When inverse Heusler Mn2CoGe in F-43m (-1.5% biaxial strain in the (001) plane) is calculated with SevenNet-0 (machine-learned potential), the strain energy per atom is 0.585 meV atom⁻¹ and the direction-averaged in-plane stress σip (positive for tension) is -0.513 GPa. When FeLa2LiO6 in R-3 (under uniaxial strain of -1.5% in the [0001] direction) is calculated with SevenNet-0 (machine-learned potential) (remark: not the ground state), the strain energy per atom is 0.898 meV atom⁻¹ and the uniaxial stress σ (positive in tension) is -1.686 GPa. When Ti7In4 in R-3m (+1% uniaxial strain along [0001], other dimensions held) is calculated with MACE-MPA-0 (machine-learned potential), the strain energy per atom is 1.030 meV atom⁻¹ and the uniaxial stress σ (positive in tension) is 1.691 GPa. We ran MACE-MPA-0 (machine-learned potential) on Fe4PdCo2 in I4mm (biaxially strained by -1.6% in the (110) plane) and found that its strain energy per atom is 7.119 meV atom⁻¹ and its direction-averaged in-plane stress σip (positive for tension) is -5.963 GPa. When c-boron nitride (ε_biax = +2% in the (111) plane, all other strains zero) is calculated with PBEsol, the strain energy per atom is 14.79 meV atom⁻¹ and the direction-averaged in-plane stress σip (positive for tension) is 19.67 GPa. When Li14P2N6O3 in P-3 (biaxially strained by +1.2% in the (0001) plane) is calculated with PET-OMat-S (machine-learned potential), the strain energy per atom is 1.508 meV atom⁻¹ and the direction-averaged in-plane stress σip (positive for tension) is 2.150 GPa. We ran SevenNet-l3i5 (machine-learned potential) on niobium (under uniaxial strain of -2% in the [001] direction) and found that its strain energy per atom is 2.577 meV atom⁻¹ and its uniaxial stress σ (positive in tension) is -2.239 GPa. We ran PET-OMat-S (machine-learned potential) on NiFe2Se4 in C2/m (-0.75% biaxial strain in the (001) plane) and found that its strain energy per atom is 0.995 meV atom⁻¹ and its direction-averaged in-plane stress σip (positive for tension) is -1.248 GPa. We ran CHGNet 0.3.0 (machine-learned potential) on In3AlRh2Cu2Fe4Hf4 in Fmm2 (biaxially strained by -1% in the (001) plane) and found that its strain energy per atom is 1.014 meV atom⁻¹ and its direction-averaged in-plane stress σip (positive for tension) is -1.053 GPa. We ran MACE-MPA-0 (machine-learned potential) on alpha-Ga4GeO8 in C2/m (-3% uniaxial strain along [010]) and found that its strain energy per atom is 8.559 meV atom⁻¹ and its uniaxial stress σ (positive in tension) is -8.147 GPa. We ran SevenNet-l3i5 (machine-learned potential) on CrPd3 in I4/mmm (-0.8% biaxial strain in the (001) plane) and found that its strain energy per atom is 0.977 meV atom⁻¹ and its direction-averaged in-plane stress σip (positive for tension) is -1.348 GPa. We ran MACE-MPA-0 (machine-learned potential) on SnAlRu3Y in P6_3/mmc (biaxially strained by +3.6% in the (0001) plane) and found that its strain energy per atom is 20.62 meV atom⁻¹ and its direction-averaged in-plane stress σip (positive for tension) is 4.686 GPa. When CuAgSrBaO4 in Pmmm (sheared by +3.6% between the [100] and [001] axes) is calculated with PET-MAD-S 1.6 (machine-learned potential), the strain energy per atom is 2.239 meV atom⁻¹ and the shear stress is 1.360 GPa. When germanium diselenide in Fdd2 (biaxially strained by +2.4% in the (100) plane) is calculated with PBEsol, the strain energy per atom is 2.326 meV atom⁻¹ and the direction-averaged in-plane stress σip (positive for tension) is 0.650 GPa. We ran EAM (force field) on Au2Cu2Ni5 in Immm (biaxially strained by +1% in the (001) plane) and found that its strain energy per atom is 1.533 meV atom⁻¹ and its direction-averaged in-plane stress σip (positive for tension) is 1.958 GPa. We ran r²SCAN on wolframite indium tantalate (sheared by +1.5% between the [100] and [010] axes) and found that its strain energy per atom is 0.648 meV atom⁻¹ and its shear stress is 1.139 GPa.